First-principles data

| Formula | Symmetry | Theory | Result |
|---|---|---|---|
| cubic FePt8Ga7Sn8 | F-43m, cubic | DFT (r2SCAN) | shear modulus 26 GPa; Young's modulus 72 GPa |
| hexagonal La2Pd6P3 | P-62m, hexagonal | DFT (PBEsol) | bulk modulus 141 GPa |